Calculated properties

## C2BrNO (P-1, #2), on the lattice of C2ClNO
r2SCAN50 results
calculated smallest direct gap: 6.768 eV

## Ga7AlTe3Se5 (P3m1), +1.5% biaxial strain in the (0001) plane, other dimensions held
HSE06+D3(BJ) results
calculated smallest direct gap: 1.075 eV

## ZrBa2GeO6 (P4/mmm, #123)
evGW0@PBEsol results
calculated smallest direct gap: 5.468 eV
median energy of the optical transitions: 11.41 eV

## Ti2Al2O7 (C2/c, #15), +0.75% uniaxial strain along [001]
r2SCAN+rVV10 results
calculated smallest direct gap: 4.185 eV